Sc5Bi4S (I4/mmm) by r2SCAN → theoretical density 7.136 g/cc, average distance from each atom to its closest neighbor 2.826 Å, unit cell dimension a 4.166 Å, c-axis length 29.30 Å, mean S-site bond distance (CN = 6) 2.825 Å